r²SCAN predicts that a Ti/Ga2AsP (110) Schottky contact has an interface energy E_int of -1.23 J m-2.

r²SCAN gives ScSi on AlAs(001) an interface energy E_int of 0.410 J m-2.

r²SCAN gives a TiB2/Si (001) Schottky contact an interface energy E_int of 2.52 J m-2.

r²SCAN predicts that V on Ge(001) has an interface energy E_int of 0.311 J m-2.

r²SCAN gives TiSi2 on Ga2AsP(110) an interface energy E_int of 1.10 J m-2.

r²SCAN predicts that a Cu/GaP (110) Schottky contact has an interface energy E_int of 1.10 J m-2.

r²SCAN predicts that a Tm/Ga2AsP (001) Schottky contact has an interface energy E_int of -3.86 J m-2.

r²SCAN predicts that La on CdS(0001) has an interface energy E_int of -4.65 J m-2.

r²SCAN gives a V3Si/Si (111) Schottky contact, with Ge segregated at the interface an interface energy E_int of 0.815 J m-2.

r²SCAN gives a Pd/InP (001) Schottky contact an interface energy E_int of -1.77 J m-2.

r²SCAN predicts that NiGa on ZnS(001) has an interface energy E_int of 0.969 J m-2.

r²SCAN predicts that a Tm/InGaAs2 (110) Schottky contact has an interface energy E_int of -3.46 J m-2.

r²SCAN gives a Li/InGaAs2 (001) Schottky contact an interface energy E_int of -2.57 J m-2.

r²SCAN gives a Sb/AlSb (110) Schottky contact an interface energy E_int of 0.487 J m-2.

r²SCAN gives Ga on In2AsP(110) an interface energy E_int of 0.502 J m-2.

r²SCAN gives a Pt2Ge/InGaAs2 (110) Schottky contact an interface energy E_int of 0.389 J m-2.

r²SCAN predicts that an ErSi/AlAs (001) Schottky contact has an interface energy E_int of -0.340 J m-2.

r²SCAN gives Ti on InGaP2(001) an interface energy E_int of -1.90 J m-2.

r²SCAN gives a Ga/CdSe (0001) Schottky contact an interface energy E_int of 0.379 J m-2.

r²SCAN gives Nb on CdTe(001) an interface energy E_int of 0.467 J m-2.

r²SCAN predicts that a W/In2AsP (110) Schottky contact has an interface energy E_int of 1.57 J m-2.

r²SCAN predicts that a ScSi/GaAs (110) Schottky contact has an interface energy E_int of -0.376 J m-2.

r²SCAN gives a TiAl/AlAs (110) Schottky contact an interface energy E_int of 0.257 J m-2.

r²SCAN predicts that a Pt/BP (001) Schottky contact has an interface energy E_int of -0.637 J m-2.